Computed values

Calculations on FeCoAl4 (space group P4/mmm) with Meep, on r²SCAN yield a wire-grid extinction ratio at 248 nm of 34.1 dB and a wire-grid transmittance at 248 nm of 50 %.